Within PET-OMat-S (machine-learned potential), tetragonal BaPbCa₂Te₄ [P4/mmm] is found to have an alloy formation enthalpy from the P4/mmm parent compounds BaCaTe₂ and PbCaTe₂ of 17.86 meV per atom.